DFT results

triclinic In4Ga4Se7Te (P1, no. 1), neutral antisite tellurium on the indium sublattice (site 4 of 4), 32-site supercell, all Δμ = 0 relative to the elemental phases by r²SCAN+rVV10 => defect formation enthalpy ΔH_f 2.49 eV
Mg2Cd4Se3Te3 (Cm), neutral Se vacancy (site 2 of 3), 36-atom cell, from the pure elements by PET-OMAD-S (machine-learned potential) => defect formation enthalpy ΔH_f 3.03 eV
rhombohedral Cd4Zn3S5Te2 (R3m, no. 160), neutral sulfur vacancy (site 1 of 5), 42-site supercell, all Δμ = 0 relative to the elemental phases by SOGGA (remark: doubtful: it includes the strain energy of another functional's geometry) => defect formation enthalpy ΔH_f 2.75 eV
In4Ga2PAs5 (P1), neutral In vacancy (site 2 of 4), 36-atom cell, from the pure elements by PET-MAD-S 1.6 (machine-learned potential) => defect formation enthalpy ΔH_f 3.95 eV
hexagonal NbCu2 (P6_3/mmc, no. 194), neutral copper vacancy (site 2 of 2), supercell of 36 atoms, under copper-rich conditions by LDA (remark: doubtful: it includes the strain energy of another functional's geometry) => defect formation enthalpy ΔH_f 2.22 eV
Ba6Ga5O (R-3c), neutral Ba vacancy, 24-atom cell, from the pure elements by SOGGA11 (remark: doubtful: it includes the strain energy of another functional's geometry) => defect formation enthalpy ΔH_f 0.57 eV
monoclinic InGa3P3As (Cm, no. 8), neutral phosphorus vacancy (site 1 of 4), 32-site supercell, all Δμ = 0 relative to the elemental phases by HSE06 (remark: doubtful: it includes the strain energy of another functional's geometry) => defect formation enthalpy ΔH_f 4.15 eV
InGa5P6 (P2), neutral Ga vacancy (site 3 of 3), 24-atom cell, from the pure elements by LAK (remark: doubtful: it includes the strain energy of another functional's geometry) => defect formation enthalpy ΔH_f 4.86 eV